Formula	Symmetry	Case	Method	Remark	Result
4H-silicon carbide	No. 186	missing C atom adjacent to interstitial H (v_{C}–H_{i}), at a cubic (k) C lattice site, total spin moment 1 μB in the 0 charge state and 0 μB in the -1 charge state	r²SCAN + one-dimensional multiphonon theory with HSE06 coupling	from an extrapolated curve; other routes probably dominate; such values missed their lab check badly, and real capture can be far faster	direct MPE hole capture cross section at 300 K (initial charge -1) 2.9e-23 cm²
tetragonal IrO2 (iridium oxide)	No. 136	rutile type, shear system (110)[001], other stress components held at zero	RPBE	not checked against measurements; in r2SCAN an instability sets in before the peak	engineering shear strain γm corresponding to the stress maximum 30.3 %
unsaturated bond on a Ge atom bonded to three other Ge atoms, close to the interface of GeO2 on Ge(001)	-	0.9 Å into the Ge from interface 1, total charge 0, reaction: Ge-H → bare Ge + H in a nearby bond	HSE06 + transition-state theory with a kT/h prefactor	one path at one site in one model; not checked against measurements	log10(kf/s⁻¹) with zero-point energy correction at 125 °C -12.1; log10(kf/s⁻¹) with zero-point energy correction at 400 °C -1.7; common logarithm of the zero-point-corrected back-reaction rate in s⁻¹ at 125 °C 4.0; common logarithm of the zero-point-corrected back-reaction rate in s⁻¹ at 400 °C 7.8
product complex of the gas-phase protolysis Ni(EtCp)2 + HI → Ni(EtCp)I + EtCpH	-	triplet; EtCpH: 1-ethylcyclopentadiene	ωB97X-D3(BJ)	-	nickel–carbon distance for the bond that the reaction cleaves 2.45 angstrom; bond order (Mayer) of the Ni–C bond broken on going from reactants to products 0.45; hydrogen–iodine distance for the bond that the reaction cleaves 5.26 angstrom; bond order (Mayer) of the H–I bond broken on going from reactants to products 0.00; Ni–I separation for the bond created by the reaction 2.51 angstrom; bond order (Mayer) of the Ni–I bond formed on going from reactants to products 0.92
CH3 adsorbed on a (211) iridium surface already carrying 1.6 ethylcyclopentadienyl ligands per square nanometer	-	slab area 1.82 × 10⁻¹⁴ cm² per cell	r²SCAN+rVV10//rev-vdW-DF2	the same calculation in rev-vdW-DF2 missed its lab check on clean surfaces	adsorption energy ΔE_ads (exothermic negative) -2.61 eV
P substituting for Si at the coincidence interface of Si-terminated CoSi2(111) with N-terminated wurtzite AlN(000-1)	-	most stable site, one solute atom per 1.10 nm², matched at 9:13 surface cells, rotated by 13.9°, AlN strained by 0.7% and 0.7%	r2SCAN	an idealized interface, with no sites tried inside the AlN	distance between the phosphorus solute and its closest cobalt neighbor 2.14 angstrom; distance between the phosphorus solute and its closest silicon neighbor 2.31 angstrom; Bader charge on the P solute atom -0.74 e; Voronoi atomic volume of segregated P 13.2 Å3
Ru(0001), with a quarter layer of O in hcp hollows (2×2)	-	recoil ejection of O from the surface, O on top of the slab, bound to the surface by 3 O-Ru bonds, kicked 50° off the outward normal along a random unobstructed azimuth, 1.01 nm² lateral cell, 0 K	r²SCAN molecular dynamics	this method missed its lab check on differences between elements' cohesive energies; may be off, as the trajectory didn't conserve energy well; a weaker kick sends it skimming sideways, and might free it in the end	threshold energy for recoil ejection 12.9 eV; recoil threshold energy normalised by the frozen-atom removal energy 2.16
dissociation of adsorbed SiH3N(CH3)2 to adsorbed SiH2N(CH3)2 and H on Sc/Si-terminated ScSi(010) (unit cell with c < a < b)	-	-	rev-vdW-DF2	this method missed its lab check; no saddle, as the path falls straight to the products	Ea along the proposed path (from the adsorbed reactant) 0.11 eV; peak energy of the proposed reaction pathway with respect to the gaseous reactant -1.61 eV
m-hafnium oxide	-	Ca at the Hf position adjacent to Nb at the Hf position (Ca_{Hf}–Nb_{Hf}), charge 0, spin 1/2, about C1 symmetry, nucleus: O with 2 Hf at 2.09 to 2.21 Å and 1 Ca at 2.27 Å, with the most spin	r²SCAN on HSE06 geometries	this charge is never the stable one	¹⁷O nuclear quadrupole coupling e²Qq/h -13.2 MHz; N↑ − N↓ in the atom's Voronoi cell 0.740 electrons
substitutional As at the Si dangling-bond site (three N neighbours) near the interface between Si3N4 and the polar faces of GaN	-	1.0 Å into amorphous Si3N4 from interface 2 (N face, (000-1), of GaN)	HSE06	one site in one model	net spin magnetic moment in charge state -1 1 μB; distance from the As atom to its nearest bonded neighbor, N, in the -1 charge state 1.860 angstrom; atomic charge of As in the intrinsic atomic orbital basis, charge state -1 0.68 e; largest atomic Hirshfeld spin population, on As, charge state -1 0.64 μB
gaseous PdBr2	-	name: palladium dibromide	binary-encounter-Bethe (BEB) theory on G0W0 levels//ωB97X-D3(BJ)	not checked against measurements	Maxwellian EII rate coefficient at kT_e = 2 eV 5.6e-16 m³/s; Maxwellian EII rate coefficient at kT_e = 3 eV 4.3e-15 m³/s; Maxwellian EII rate coefficient at kT_e = 5 eV 2.5e-14 m³/s; Maxwellian EII rate coefficient at kT_e = 10 eV 1.2e-13 m³/s
α-quartz SiO2(10-10) with a vicinal silanol density of 7.6 nm⁻²	-	etch step (*O)Si(OH)3 + H2O(g) + H2O(g) → *OH + H2O(g) + Si(OH)4(g) (H2O breaking the last Si-O back bond, with a second H2O as the proton's relay; once the site has reacted with 2 H2O), simulation box with 1.31 nm² in-plane area	transition-state theory on RPBE//r²SCAN+rVV10	r2SCAN+rVV10 missed its lab check on barriers; a higher saddle may lie on the way; other bonds change too	log10 of the elementary-step rate constant in s⁻¹ from the adsorbed state at T = 25 °C -14.3; log10 of the elementary-step rate constant in s⁻¹ from the adsorbed state at T = 250 °C -3.2; log10 of the elementary-step rate constant in s⁻¹ from the adsorbed state at T = 600 °C 2.6
amorphous In-Ga mixed oxide with a molar In-to-Ga ratio of 1:5	-	O atom (bonded to 3 Ga; 3.66 Å from the defect) at interstitial H (charge -1; as H on metal; nearest metals Ga at 1.6 Å, In at 2.1 Å, Ga at 3.0 Å, Ga at 3.0 Å and Ga at 3.3 Å)	LAK on r²SCAN geometries	such values missed their lab check; a learned potential made the glass; usually not the lowest form at this charge; the sign means little, as η is near 1	nuclear quadrupole coupling constant C_Q of ¹⁷O 2.53 MHz
pristine anatase TiO2(101)	-	F atom (bonded to C, and to Ti of the surface) of intact adsorbed octafluorocyclobutane, areal coverage of 0.86 per square nanometer	PBEsol ΔSCF on r²SCAN+rVV10 geometries	not checked against measurements	F 1s BE shift (reference: F attached to C in C4F8 vapor) -0.80 eV
hexagonal Ta2AlC	No. 194	Sc at the Al position (Sc_{Al})	r2SCAN	-	local magnetic moment on Sc 0 μB; defect relaxation volume 6.9 Å3; shortest Sc-Ta interatomic distance 2.91 angstrom; shortest Sc-Al interatomic distance 3.05 angstrom
A-type lanthanum oxide	-	Y at the La position adjacent to Zr at the La position (Y_{La}–Zr_{La}), charge 0, spin 1/2, about Cs symmetry, nucleus: Y with 6 O at 2.25 to 2.41 Å, part of the defect, 3.95 Å from the atom with the most spin	HSE06	this charge is never the stable one; the isotropic part lacks core polarization	⁸⁹Y isotropic hyperfine coupling constant -6.25 MHz; anisotropic ⁸⁹Y hyperfine parameter b (A∥ = a + 2b) -0.24 MHz
an N vacancy near the interface of SiO2 on Si3N4 (model 2)	-	4.9 Å into the amorphous Si3N4 from interface 2, at a site bonded to 3 Si	HSE06	one site in one model; not converged with the cell's size; this method missed its lab check	effective electron correlation energy, U_eff, of the defect in charge state 0 -0.61 eV; effective electron correlation energy, U_eff, of the defect in charge state -1 2.06 eV; effective electron correlation energy, U_eff, of the defect in charge state -2 -0.99 eV
a-In2O3	-	O atom (bonded to 3 In; 3.30 Å from the defect) at an O vacancy with one H 3.3 Å away (charge -1; as H on metal; the missing O was bonded to 3 In; the metals nearest to the vacant site are In at 1.4 Å, In at 1.9 Å, In at 2.3 Å, In at 3.1 Å and In at 3.8 Å)	HSE06 on r²SCAN geometries	such values missed their lab check; a learned potential made the glass; metals trap two of the electrons, and in HSE06 such forms are almost never as stable as charge +1	nuclear quadrupole coupling constant C_Q of ¹⁷O 5.09 MHz
gaseous Ni(vtms)(CO)2	-	name: dicarbonyl(vinyltrimethylsilane)nickel	binary-encounter-Bethe (BEB) theory on Hartree-Fock orbitals with an ωB97M-V threshold	not checked against measurements; its ionization threshold is unsure	Maxwellian EII rate coefficient at kT_e = 2 eV 5.2e-16 m³/s
2H-aluminum nitride	-	O at the N position adjacent to Zn at the Al position (O_{N}–Zn_{Al}), charge +1, spin 1/2, about Cs symmetry, nucleus: N with 3 Al at 1.91 Å and 1 Zn at 2.13 Å, with the most spin	HSE06	-	isotropic ¹⁴N hfcc 14.2 MHz; ¹⁴N anisotropic hyperfine constant b (A∥ = a + 2b) 25.7 MHz; ¹⁴N quadrupole coupling constant e²qQ/h 5.05 MHz; quadrupole asymmetry parameter 0.02; N↑ − N↓ in the atom's Voronoi cell 0.530 electrons; s contribution to the site's PAW-sphere spin magnetisation 0.012 electrons
bare Mo(110)	-	band of the rock of CH3 bonded to C (the highest in wavenumber of 3 such; one mode per cell) at the reacting site after the step AlMe2(OiPr) → AlMe(OiPr)* + Me*, 1.1 nm² cell	rev-vdW-DF2	not checked against measurements; the product may have lower forms	infrared intensity per cell for polarization perpendicular to the surface 5.8 km/mol
zircon-type hafnium silicate	-	Si antisite on the Hf site adjacent to Ti at the Hf position (Si_{Hf}–Ti_{Hf}), ground-state structure at each charge state q	r2SCAN	not checked against measurements	(+1/0) donor level above the valence band 0.10 eV; dε(+1/0)/dP, referenced to the VBM 12 meV/GPa; pressure coefficient of the energy separation from the (+1/0) level up to the CBM 13 meV/GPa
gaseous SiCl(NMe2)3	-	name: chlorotris(dimethylamino)silane	G0W0@ωB97X-D3(BJ)//ωB97X-D3(BJ)	-	ionisation energy of occupied level 1, counted from the highest, degenerate levels grouped 8.7 eV; ionisation energy of occupied level 2, counted from the highest, degenerate levels grouped 8.9 eV; ionisation energy of occupied level 3, counted from the highest, degenerate levels grouped 11.3 eV; ionisation energy of occupied level 4, counted from the highest, degenerate levels grouped 12.5 eV; ionisation energy of occupied level 5, counted from the highest, degenerate levels grouped 12.8 eV; ionisation energy of occupied level 6, counted from the highest, degenerate levels grouped 13.1 eV
nitrided SiO2 on the polar faces of 4H-SiC	-	C atom (bonded to 2 H at 1.09 to 1.10 Å and 2 Si at 1.91 to 1.97 Å; bonded to the added H; 1.3 Å into the amorphous SiO2 from the interface at the Si face (0001) of 4H-SiC) at interstitial H (charge -1; 1.5 Å into the amorphous SiO2 from the interface at the Si face (0001) of 4H-SiC) in a stack	r²SCAN ΔSCF on HSE06 geometries	atoms' shifts narrowly missed their lab check; one small model of the interface; includes a wider rearrangement of the stack; atoms move off their sites	C 1s chemical shift relative to the same atom in the absence of the defect -0.64 eV